Calculated properties

According to DFT (r2SCAN), a neutral Ti vacancy in TiV4Cr in C2/m (24-atom cell) has a mean radial displacement of the defect's first coordination shell (positive outward) of -0.088 Å and a max. displacement of host atoms of 0.242 Å.
At the DFT (r2SCAN) level, a neutral Te vacancy (site 5 of 6) in Mg3Cd2HgTe6 in Cm (36-atom cell) shows a mean radial displacement of the defect's first coordination shell (positive outward) of -0.150 Å and a max. displacement of host atoms of 1.833 Å.
According to DFT (r2SCAN), a neutral Al-on-Ge antisite (site 1 of 2) in Al2Ge2O7 in P21/m (44-atom cell) has a mean radial displacement of the defect's first coordination shell (positive outward) of -0.017 Å and a max. displacement of host atoms of 0.162 Å.
According to DFT (r2SCAN), the $\mathrm{V_{O}}^{0}$ defect in Ca$_4$PtBiO in No. 107 (cell size N$_{atoms}$ = 35) has a mean radial displacement of the defect's first coordination shell (positive outward) of 0.118 Å and a max. displacement of host atoms of 0.157 Å.
According to DFT (r2SCAN), the $\mathrm{V_{N}}^{0}$ defect (site 1 of 4) in Sc$_7$AlN$_8$ in No. 10 (cell size N$_{atoms}$ = 32) has a mean radial displacement of the defect's first coordination shell (positive outward) of 0.064 Å and a max. displacement of host atoms of 0.074 Å.
According to DFT (r2SCAN), the $\mathrm{V_{Co}}^{0}$ defect (site 3 of 5) in FeCo$_{14}$Ge in No. 123 (cell size N$_{atoms}$ = 32) has a mean radial displacement of the defect's first coordination shell (positive outward) of -0.035 Å and a max. displacement of host atoms of 0.040 Å.
At the DFT (r2SCAN) level, the $\mathrm{V_{Au}}^{0}$ defect (next to 2 Au, 8 Pd and 2 Sc) in Sc$_2$Pd$_5$Au$_5$ in No. 12 (cell size N$_{atoms}$ = 36) shows a mean radial displacement of the defect's first coordination shell (positive outward) of -0.063 Å and a max. displacement of host atoms of 0.261 Å.
At the DFT (r2SCAN) level, the $\mathrm{V_{Nb}}^{0}$ defect (site 3 of 3) in TiNb$_5$C$_3$ in No. 146 (cell size N$_{atoms}$ = 36) shows a mean radial displacement of the defect's first coordination shell (positive outward) of 0.072 Å and a max. displacement of host atoms of 0.091 Å.